Formula & Case & Method & Remark & Energy of the oxygen-poor interface relative to the stoichiometric one (uncorrected, chemical potential set by O$_2$ at 0 K) [eV per O removed] \\
\hline
short-circuited Ru(0001)/Hf$_{0.5}$Zr$_{0.5}$O$_2$(111)/Ru(0001) capacitor with a polar Pca2_1 film & 6 cation planes thick, ordered alloy, hcp Ru strained to fit the film, abrupt single-domain model, polarization counted from cubic fluorite, with 1 O removed for each outermost cation at its top interface, polarized away from the top interface & RPBE on r²SCAN+rVV10 geometries & not checked against measurements; includes any change in the interface's reconstruction & 3.39 \\
a shorted capacitor of polar (Pca21) Hf0.5Zr0.5O2 (001) between W(110) electrodes & 8 cation planes thick, ordered alloy, bcc W strained to fit the film, abrupt single-domain model, polarization counted from cubic fluorite, with 1 O removed for each outermost cation at its top interface, polarized away from the top interface & RPBE on r²SCAN+rVV10 geometries & not checked against measurements; includes any change in the interface's reconstruction & 3.64 \\
MFM capacitor at 0 V (ferroelectric: Pca21 Hf$_{0.5}$Zr$_{0.5}$O$_2$ (001), both electrodes: Si-terminated CoSi$_2$ (001)) & 8 cation planes thick, ordered alloy, fluorite-type CoSi2 strained to fit the film, abrupt single-domain model, polarization counted from cubic fluorite, with 1 O removed for each outermost cation at its top interface, polarized toward the top interface & PBEsol with a finer k-mesh on r²SCAN+rVV10 geometries & not checked against measurements; the electrode is strained by up to 5.1%; includes any change in the interface's reconstruction & 4.42 \\
zero-bias junction of FE Hf$_{0.5}$Zr$_{0.5}$O$_2$(001) (Pca2_1) with Ti-terminated TiN(111) on both sides & 8 cation planes thick, ordered alloy, rock-salt TiN strained to fit the film, abrupt single-domain model, polarization counted from cubic fluorite, with 1/6 O removed for each outermost cation at its top interface, polarized toward the top interface & PBEsol on r²SCAN+rVV10 geometries & not checked against measurements; the reference film became distorted at an interface; includes any change in the interface's reconstruction & 6.17 \\